When the aqueous half-reaction [GeCl(OH)3] + 2 e⁻ ⇌ [GeOCl(OH)]²⁻ + H2O is calculated with ωB97M-V/SMD//B3LYP-D4 with 12 explicit outer waters (remark: the method's mean absolute error on like measurements is 0.19 V), the standard half-cell reduction potential versus SHE is -0.76 V. We ran PBE0-D3(BJ)/SMD//B3LYP-D4 with no outer waters and a literature proton hydration energy on the aqueous half-reaction [Cu(C5H10NO2S)(H2O)3]⁺ + e⁻ ⇌ [Cu(C5H10NO2S)(H2O)2] + H2O (ligand, in any protonation state: L-methioninate) (remark: the same calculation in ωB97M-V/SMD missed its lab check; the method's mean absolute error on like measurements is 0.38 V) and found that its standard half-cell reduction potential versus SHE is 0.14 V. When the aqueous half-reaction [WO2F4]²⁻ + H⁺ + e⁻ ⇌ [WOF4(OH)]²⁻ is calculated with PBE0-D3(BJ)/SMD//B3LYP-D4 with 12 explicit outer waters (remark: the method's mean absolute error on like measurements is 0.19 V), the standard half-cell reduction potential versus SHE is -0.39 V. When the H⁺-coupled one-electron reduction of aqueous [WO₂F₃(OH)]²⁻ to [WOF₃(OH)₂]²⁻ is calculated with r2SCAN-D4/SMD//B3LYP-D4 with 12 explicit outer waters (remark: the method's mean absolute error on like measurements is 0.30 V), the standard half-cell reduction potential versus SHE is -1.05 V. When the aqueous redox pair [Cu(C₄H₂O₄)(H₂O)₃] / [Cu(C₄H₂O₄)(H₂O)₂]⁻ + H₂O (ligand, in any protonation state: maleate) is calculated with ωB97M-V/C-PCM//B3LYP-D4 with no outer waters and a literature proton hydration energy (remark: the same calculation in ωB97M-V/SMD missed its lab check), the standard half-cell reduction potential versus SHE is 0.18 V. When the aqueous half-reaction [Cu(NH3)(H2O)5]³⁺ + e⁻ ⇌ [Cu(NH3)(H2O)4]²⁺ + H2O is calculated with LC-ωPBE-D3(BJ)/SMD//B3LYP-D4 with no outer waters and a literature proton hydration energy (remark: the same calculation in ωB97M-V/SMD missed its lab check; the method's mean absolute error on like measurements is 0.44 V), the standard half-cell reduction potential versus SHE is 3.39 V. When the aqueous half-reaction [WF4(OH)(H2O)] + e⁻ ⇌ [WF4(OH)(H2O)]⁻ is calculated with ωB97M-V/C-PCM//B3LYP-D4 with no outer waters and a literature proton hydration energy (remark: the same calculation in ωB97M-V/SMD missed its lab check), the standard half-cell reduction potential versus SHE is -0.18 V. When the half-cell reaction [GeF(OH)₅]²⁻(aq) + 2 H⁺(aq) + 2 e⁻ ⇌ [GeOF(OH)]²⁻(aq) + 3 H₂O in water is calculated with ωB97M-V/C-PCM//B3LYP-D4 with no outer waters (remark: the same calculation in ωB97M-V/SMD missed its lab check), the standard half-cell reduction potential versus SHE is -0.49 V.